Computed values

| Formula | Space group | System | Theory | Remark | Distance from the Co atom to its nearest neighbour, Se (charge 0) [Å] | Displacement of the Co atom from the lattice site (charge 0) [Å] |
|---|---|---|---|---|---|---|
| rhombohedral Bi2Se3 | R-3m | Co on Bi's site | r2SCAN+rVV10 | this charge state isn't settled | 2.45 | 0.34 |